Computed values

Crystal  Case  Theory  Remark  Gain in integrated IR intensity per cell, taken as that of one line of matching height [km/mol]
hydroxylated m-HfO<sub>2</sub>(-111) with 2.3 terminal and 2.3 bridging OH groups per nm²  gain peak (mostly the bend of CH bonded to two C and Hf; the 2nd highest in wavenumber of 4 such) in the infrared difference spectrum (after less before, reacting groups only, field normal to the surface, 20 cm-1 line width) of the step O-H* + HfCp2Cl2 → O-Hf(C5H5)2Cl* + HCl, 1.3 nm² per periodic cell  r²SCAN+rVV10  not checked against measurements; other bonds also changed, which the equation doesn't show; the product may have lower forms  1.1
bare Mo(110)  gain peak (mostly the umbrella of CH3 bonded to N) in the infrared difference spectrum (after less before, reacting groups only, field normal to the surface, 20 cm-1 line width) of the step NMe2* → NMe* + CH3* (earlier: NMe2 is adsorbed alone), 1.1 nm² cell  r²SCAN+rVV10  not checked against measurements; the product may have lower forms  2.7
Si(110) with each topmost Si atom capped by a single H  gain peak (mostly the umbrella of CH3 bonded to Si) in the infrared difference spectrum (after less before, reacting groups only, field normal to the surface, 20 cm-1 line width) of the step Si-H* + SiMe3(NMe2) → Si-SiMe3* + HNMe2, 1.3 nm² per periodic cell  r²SCAN+rVV10  not checked against measurements; the product may have lower forms  4.7
α-cristobalite SiO<sub>2</sub>(101) slab bearing 4.9 single silanols (≡Si-OH) per square nanometer of surface  gain peak (mostly the bend of OH bonded to Si) in the infrared difference spectrum (after less before, reacting groups only, field normal to the surface, 20 cm-1 line width) of the step O-HfI3* + NH3 → O-HfI2(NH2)* + HI (earlier: HfI4 binds at O-H and loses I as HI), 1.6 nm² per periodic cell  r²SCAN+rVV10  not checked against measurements; the product may have lower forms  14